DFT results

r2SCAN+rVV10 run on C13H19BO3 [#2] finished: carbon 2p occupation number per atom = 2.9, mean energy of the filled carbon 2p states measured from the valence band edge = -4.34 eV, hydrogen 1s occupation number per atom = 0.7, mean energy of the filled hydrogen 1s states measured from the valence band edge = -4.87 eV, boron 2p occupation number per atom = 1.3, mean energy of the filled boron 2p states measured from the valence band edge = -4.52 eV
r2SCAN+U run on CaCrF4 [I4/mcm] finished: chromium 3d occupation number per atom = 4.3, mean energy of the filled chromium 3d states measured from the valence band edge = -1.18 eV, fluorine 2p occupation number per atom = 5.7, mean energy of the filled fluorine 2p states measured from the valence band edge = -5.39 eV
r2SCAN+rVV10 run on C8H10Br2 [#15] finished: carbon 2p occupation number per atom = 3.2, hydrogen 1s occupation number per atom = 0.7, mean energy of the filled hydrogen 1s states measured from the valence band edge = -5.01 eV, bromine 4p occupation number per atom = 5.1, mean energy of the filled bromine 4p states measured from the valence band edge = -2.21 eV
r²SCAN run on L12 VRh3 finished: vanadium 3d occupation number per atom = 3.7, centroid of the occupied V 3d PDOS (E_F = 0) = -2.46 eV, rhodium 4d occupation number per atom = 8.2, centroid of the occupied Rh 4d PDOS (E_F = 0) = -3.23 eV